r2SCAN run on Al on Ti's site in a stack of monoclinic ZrO2(010) between TiN(001) electrodes, in the electrode's outer plane at interface 1, at a site bonded to 5 N + 1 O, 9.2×10¹³ per cm² (remark: one site in one model) finished: length of the Al atom's shortest bond, to O = 1.82 Å, Bader charge of the Al atom = 2.55 e